Simulation summary

r2SCAN+rVV10 run on aluminum (110) surface, bare before adsorption, with 2.2 × 10¹⁴ O atoms/cm² adsorbed, 0.90 nm² slab cell (remark: from a provisional projection) finished: pre-modification mean ICOHP of the Al-Al back bonds that survive, at surface Al that becomes bonded to 1 added O = -2.21 eV, final-state average ICOHP of the unbroken back bonds to Al of surface Al atoms having 1 added O neighbours = -1.90 eV
r2SCAN+rVV10 run on pristine AlN(10-10) after adsorption of 3.2 HCl/nm², 0.93 nm² slab cell (remark: from a provisional projection) finished: average N-Al back-bond ICOHP before surface modification (bonds that stay intact, surface N that receives 1 added H) = -6.81 eV, avg. ICOHP (N–Al back bonds, intact), after modification, surface N bound to 1 added H = -5.50 eV
r2SCAN+rVV10 run on initially bare amorphous Al2O3 surface at an adsorbed HF coverage of 2.7 nm⁻², 1.11 nm² slab cell (remark: a rebuilt layer, which a real surface needn't reach; from a provisional projection; one patch of a glass that a learned potential made) finished: average O-Al back-bond ICOHP before surface modification (bonds that stay intact, surface O that receives 1 added H) = -7.50 eV, avg. ICOHP (O–Al back bonds, intact), after modification, surface O bound to 1 added H = -5.19 eV
r2SCAN+rVV10 run on clean RuAl(110) surface after uptake of 1.0 Cl atoms/nm², 1.00 nm² slab cell (remark: from a provisional projection; r2SCAN+rVV10's magnetism here may be an artefact) finished: average Ru-Al back-bond ICOHP before surface modification (bonds that stay intact, surface Ru that receives 1 added Cl) = -1.94 eV, avg. ICOHP (Ru–Al back bonds, intact), after modification, surface Ru bound to 1 added Cl = -1.81 eV
r2SCAN+rVV10 run on initially bare NiAl(110), after adsorbing 13.0 I per nm², 0.92 nm² cell (remark: a rebuilt layer, which a real surface needn't reach; from a provisional projection) finished: average Ni-Al back-bond ICOHP before surface modification (bonds that stay intact, surface Ni that receives 1 added I) = -1.55 eV, avg. ICOHP (Ni–Al back bonds, intact), after modification, surface Ni bound to 1 added I = -1.57 eV